Calculated properties

amorphous hydrogenated silicon carbonitride (a-SiCN:H) containing 21 at.% hydrogen (Si$_{46}$N$_{32}$C$_{26}$H$_{28}$ model), reaction Si-H + H2 → Si-H + H2 of one molecule with one Si-H bond, at one 1.49 Å bond picked for a low transition state, with the attacked Si bonded to 1 H, 1 N and 2 C, and the leaving H to 1 Si, in the product | r²SCAN+rVV10 (remark: the glass is a bond-switching model) | distance from the attacked Si to the molecule's attacking H: 1.49 Å